1. Ir(001) on a CaO(001) substrate: r²SCAN+rVV10 equilibrium interface separation deq 2.50 angstrom
2. Ta2B(101) deposited on BAs(110): r²SCAN+rVV10 shortest nearest-neighbour distance across the interface 1.81 angstrom, interface dipole -1.19 eV
3. AlPO4(10-10) deposited on Nb2O5(100): r²SCAN+rVV10 work of separation W_sep 0.910 J/m², shortest nearest-neighbour distance across the interface 1.77 angstrom, interface dipole -1.77 eV
4. Ti2SiC (R-3m): r2SCAN G-modulus 89 GPa, tensile modulus 227 GPa
5. TaS2(0001) deposited on CoSn2(110): r²SCAN+rVV10 work of separation W_sep 0.803 J/m², shortest nearest-neighbour distance across the interface 2.40 angstrom, ΔΦ (film relative to the substrate) 1.56 eV
6. P63mc AlN(10-10) on Cmc21 Ge2ON2(010), fit 2: r²SCAN+rVV10 with HSE06 band edges VBM of the film relative to the substrate 0.265 eV, CBM of the film relative to the substrate 1.45 eV
7. NiAl(110) deposited on AlN(10-10): r²SCAN+rVV10 (remark: this method failed a lab check: work of separation) work of separation W_sep 2.05 J/m²
8. CsF(110)/CsGeI3(11-20): r²SCAN+rVV10 with HSE06 band edges VBM of the film relative to the substrate -2.07 eV, CBM of the film relative to the substrate 4.20 eV
9. Ti6AgIn (Amm2): r2SCAN magnetic moment 0.00 μ_B/atom
10. BaO(100)/CsPbCl3(100): r²SCAN+rVV10 with HSE06 band edges VBM of the film relative to the substrate -1.57 eV, CBM of the film relative to the substrate 0.104 eV
11. Ca(100) deposited on TiSi2(111) (Fddd): r²SCAN+rVV10 work of separation W_sep 1.96 J/m², shortest nearest-neighbour distance across the interface 2.83 angstrom, ΔΦ (film relative to the substrate) -1.75 eV
12. BeO(11-20)/Er2O2Se(0001): r²SCAN+rVV10 with HSE06 band edges (remark: 4f levels left out) VBM of the film relative to the substrate -3.19 eV, CBM of the film relative to the substrate 3.43 eV
13. SnS2(0001) deposited on Te2O5(10-1): r²SCAN+rVV10 work of separation W_sep 0.337 J/m², shortest nearest-neighbour distance across the interface 1.52 angstrom, interface dipole -1.51 eV
14. BaWO4(001)/Sb2S3(100): r²SCAN+rVV10 with HSE06 band edges VBM of the film relative to the substrate -2.35 eV, CBM of the film relative to the substrate 2.08 eV
15. TaC(100) deposited on BeO(11-20): r²SCAN+rVV10 shortest nearest-neighbour distance across the interface 1.97 angstrom, interface dipole -0.111 eV
16. P4132 Ta3Al2C(100) on Fm-3m KCl(100): r²SCAN+rVV10 shortest nearest-neighbour distance across the interface 2.60 angstrom, interface dipole 2.27 eV
17. interface of Mg0.25Zn0.75Se with AlP on a (110) GaAs0.6875P0.3125 substrate: HSE06+SOC (remark: this method failed a lab check: barrier for electrons) CBM of the second layer relative to the first layer -0.206 eV
18. interface of NaSbO3 with PbGe0.75Hf0.25O3 on a (001) LSAT substrate: a dielectric-dependent hybrid+SOC (remark: this method failed a lab check: barrier for electrons) CBM of the second layer relative to the first layer 1.19 eV
19. NH4Li3CaLu3BeF17 (R3): r2SCAN in-plane strain for the best match to the GaN(0001) substrate without symmetry breaking 2.0 %, area of the smallest interface cell matching the GaN(0001) substrate to within 2% 114 Å², in-plane strain for the best simple symmetry-conserving match to (0001)-oriented GaN 2.0 %, in-plane strain for the best simple epitaxial match to (0001)-oriented GaN 2.0 %
20. interface of Cd0.8125Zn0.1875Te with Mg0.9375Cd0.0625Te on a (001) Zn0.125Cd0.875Te substrate: HSE06+SOC CBM of the second layer relative to the first layer 0.836 eV, VBM of the first layer relative to the second layer 0.653 eV, calculated band gap Eg of the first layer 1.33 eV, calculated band gap Eg of the second layer 2.82 eV
21. ScAs(100) deposited on InN(10-10): r²SCAN+rVV10 shortest nearest-neighbour distance across the interface 1.99 angstrom, interface dipole -0.243 eV
22. NiTi2Te4 (C2/m): r2SCAN maximum local moment m_max 0.69 μB, μ_0M_s 0.00 T, magnitude of the spin polarisation of the Fermi-level density of states 57 %
23. I-42m Cu2CdGeSe4(001) on Fm-3m Li2Se(110): r²SCAN+rVV10 work of separation W_sep 0.461 J/m², shortest nearest-neighbour distance across the interface 2.40 angstrom, interface dipole 0.215 eV
24. Ca(BF4)2 (P4/nnc): HSE06 calculated direct band gap 10.52 eV